H in place of one Al atom 5.3 Å below the Al-terminated Al3Ta(110) surface, H sits at the side of the vacancy, whose formation is included / rev-vdW-DF2 (remark: this method missed its lab check on pure metals) / substitution energy (H taken from gaseous ½ H2, Al returned to solid Al): 2.26 eV
substitutional Ga at the Pt site 4.0 Å below the Si-terminated PtSi(011) surface, c > a > b cell setting / BEEF-vdW on rescaled rev-vdW-DF2 geometries (remark: the same calculation in rev-vdW-DF2 missed its lab check on pure metals) / substitution energy (Ga taken from gaseous GaH3 minus 3/2 H2, Pt returned to solid Pt): 1.15 eV
B in place of one Ti atom 1.3 Å below the Si-terminated C49-TiSi2(021) surface, axes a < c < b, B relaxes off the site / BEEF-vdW on rescaled rev-vdW-DF2 geometries (remark: the same calculation in rev-vdW-DF2 missed its lab check on pure metals; the real surface would probably be partly covered by its own adatoms; a host atom moved far off its site; metastable, as a structure with a displaced host atom lies lower) / substitution energy (B taken from gaseous BH3 minus 3/2 H2, Ti returned to solid Ti): 2.43 eV
Al in place of one Mo atom in the top plane of the Mo(110) surface / r2SCAN+rVV10 on rescaled rev-vdW-DF2 geometries (remark: the same calculation in rev-vdW-DF2 missed its lab check on pure metals) / substitution energy (Al taken from solid Al, Mo returned to solid Mo): -1.41 eV / segregation energy (from the like site 4.4 Å deep, negative if this site is favored): -0.78 eV
Al/Ni-terminated NiAl(110) with one Ni atom 0.2 Å below the surface replaced by Mg, Mg does not stay on-site when relaxed / rev-vdW-DF2 (remark: this method missed its lab check on pure metals) / substitution energy (Mg taken from solid Mg, Ni returned to ferromagnetic solid Ni): 0.34 eV / segregation energy (from the like site 4.2 Å deep, negative if this site is favored): -1.75 eV
Al/Rh-terminated RhAl(110) with one Rh atom 0.2 Å below the surface replaced by Sn, Sn does not stay on-site when relaxed / BEEF-vdW on rescaled rev-vdW-DF2 geometries (remark: the same calculation in rev-vdW-DF2 missed its lab check on pure metals) / substitution energy (Sn taken from solid α-Sn, Rh returned to solid Rh): 1.31 eV / segregation energy (from the like site 4.3 Å deep, negative if this site is favored): -3.18 eV
Al/Sc-terminated Al$_3$Sc(111) with one Sc atom 0.2 Å below the surface replaced by H, H sits at the side of the vacancy, whose formation is included / BEEF-vdW on rescaled rev-vdW-DF2 geometries (remark: the same calculation in rev-vdW-DF2 missed its lab check on pure metals) / substitution energy (H taken from gaseous ½ H2, Sc returned to solid Sc): 2.28 eV / segregation energy (from the like site 4.9 Å deep, negative if this site is favored): -0.81 eV
single germanium solute atom on a substitutional site 2.2 Å below the (111) surface of iridium / rev-vdW-DF2 (remark: this method missed its lab check on pure metals) / substitution energy (Ge taken from solid Ge, Ir returned to solid Ir): 0.30 eV / segregation energy (from the like site 4.4 Å deep, negative if this site is favored): -0.33 eV
O in place of one Si atom in the top plane of the Si-terminated hexagonal MoSi2(10-11) surface, O relaxes off the site / BEEF-vdW on rescaled rev-vdW-DF2 geometries (remark: the same calculation in rev-vdW-DF2 missed its lab check on pure metals; metastable, as the impurity lies lower away from the site) / substitution energy (O taken from gaseous H2O minus H2, Si returned to solid Si): 0.34 eV / segregation energy (from the like site 4.5 Å deep, negative if this site is favored): -2.87 eV
substitutional Mg on the Si site 3.1 Å below the Ni-terminated δ-Ni$_2$Si(100) surface, c > a > b cell setting / RPBE on rescaled rev-vdW-DF2 geometries (remark: the same calculation in rev-vdW-DF2 missed its lab check on pure metals; the clean slab may be magnetic) / substitution energy (Mg taken from solid Mg, Si returned to solid Si): 1.48 eV
Cl-doped Ru(10$\bar{1}$0) (one substitutional Cl in the topmost layer), Cl does not stay on-site when relaxed / BEEF-vdW on rescaled rev-vdW-DF2 geometries (remark: the same calculation in rev-vdW-DF2 missed its lab check on pure metals; metastable, as the impurity lies lower away from the site) / substitution energy (Cl taken from gaseous HCl minus ½ H2, Ru returned to solid Ru): -0.44 eV / segregation energy (from the like site 4.6 Å deep, negative if this site is favored): -4.99 eV
bromine incorporated at one Si lattice site 6.1 Å beneath the CoSi$_2$(111) surface (Si-terminated) / rev-vdW-DF2 (remark: this method missed its lab check on pure metals; the thin clean slab is slightly more stable with its upper planes slid) / substitution energy (Br taken from gaseous HBr minus ½ H2, Si returned to solid Si): 3.05 eV
single sulfur solute atom on a substitutional site 1.8 Å below the (100) surface of rhodium, S does not stay on-site when relaxed / RPBE on rescaled rev-vdW-DF2 geometries (remark: the same calculation in rev-vdW-DF2 missed its lab check on pure metals; metastable, as the impurity lies over 1 eV lower away from the site) / substitution energy (S taken from gaseous H2S minus H2, Rh returned to solid Rh): 0.49 eV / segregation energy (from the like site 3.7 Å deep, negative if this site is favored): -1.11 eV
single antimony solute atom on a substitutional site 2.2 Å below the (110) surface of niobium / BEEF-vdW on rescaled rev-vdW-DF2 geometries (remark: the same calculation in rev-vdW-DF2 missed its lab check on pure metals) / substitution energy (Sb taken from gaseous SbH3 minus 3/2 H2, Nb returned to solid Nb): -1.62 eV / segregation energy (from the like site 4.6 Å deep, negative if this site is favored): 0.51 eV
single tantalum solute atom on a substitutional site 1.8 Å below the (100) surface of copper / RPBE on rescaled rev-vdW-DF2 geometries (remark: the same calculation in rev-vdW-DF2 missed its lab check on pure metals) / substitution energy (Ta taken from solid Ta, Cu returned to solid Cu): 1.00 eV / segregation energy (from the like site 5.4 Å deep, negative if this site is favored): -0.07 eV
Sn_Ta substitutional defect in amorphous Ru$_{37}$Ta$_{37}$N$_{26}$, site average / PBEsol on r2SCAN geometries (remark: not checked against measurements; a learned potential made the glass; only 2 sites gave a value) / substitution energy (against bulk Sn and bulk Ta): 2.64 eV